Calculated properties

W(110) (clean surface), reaction Hf(NMe2)4 → Hf(NMe2)3* + NMe2* (Hf(NMe2)4 = tetrakis(dimethylamido)hafnium) at a full inhibitor layer of 1-hexene (bound by BuCHCH2 → C6H11* + ½ H2; 3.4 per nm²), less one molecule per cell,, 1.48 nm² cell | r2SCAN+rVV10 | Bader charge on the reacting W atom in the transition state: 0.41 e | Bader charge on the reacting Hf atom in the transition state: 2.32 e | Bader charge on the reacting N atom in the transition state: -1.15 e